Calculations on Ta3Nb3Ga2 [Pmm2] (-1% uniaxial strain along [100]) with GGA-PBEsol yield a calculated electronic band gap of 0.00 eV.